Simulation summary

| crystal | symmetry | functional | result |
|---|---|---|---|
| Au2Am(SO4)4 | No. 12 | r2SCAN shifted to the HSE06 gap | direct absorption at 589 nm 23 per μm |
| AlTeS3 | P21/c | r2SCAN+rVV10 shifted to the HSE06 gap | direct absorption at 589 nm 17 per μm |
| BiCl | No. 12 | r2SCAN+rVV10 shifted to the HSE06 gap | direct absorption at 589 nm 10 per μm |
| RaBiPtO6 | No. 149 | r2SCAN shifted to the HSE06 gap | direct absorption at 589 nm 7.6 per μm |
| Lu2V2O7 | No. 1 | r2SCAN+U shifted to the HSE06 gap | direct absorption at 589 nm 27 per μm |
| HgTeCl | No. 12 | r2SCAN+rVV10 shifted to the HSE06 gap | direct absorption at 589 nm 5.7 per μm |
| CuC5N2H5I | No. 2 | r2SCAN+rVV10 shifted to the HSE06 gap | direct absorption at 589 nm 11 per μm |
| lacunar spinel GaMo4Se8 | - | r2SCAN shifted to the HSE06 gap | direct absorption at 589 nm 4.2 per μm; efficiency of an ideal solar cell 0.5 μm thick by direct absorption 21.7 % |
| AgAs2O6 | C2/m | r2SCAN shifted to the HSE06 gap | direct absorption at 589 nm 5.0 per μm |
| C10H4CuN5O2 | No. 2 | r2SCAN+rVV10 shifted to the HSE06 gap | direct absorption at 589 nm 5.6 per μm |
| K2TiP2 | No. 72 | r2SCAN+rVV10 shifted to the HSE06 gap | direct absorption at 589 nm 7.5 per μm |
| K3Ca2RhO6 | C2/m | r2SCAN shifted to the HSE06 gap | direct absorption at 589 nm 0.011 per μm |
| LiMg2HgF8 | No. 65 | r2SCAN shifted to the HSE06 gap | direct absorption at 589 nm 4.4 per μm |
| K2NaScBi2 | No. 72 | r2SCAN+rVV10 shifted to the HSE06 gap | direct absorption at 589 nm 9.6 per μm |
| BaHfSe3 | P-1 | r2SCAN+rVV10 shifted to the HSE06 gap | direct absorption at 589 nm 7.7 per μm |
| Ba4Fe2PtO10 | Cmce | r2SCAN+U shifted to the HSE06 gap | direct absorption at 589 nm 19 per μm |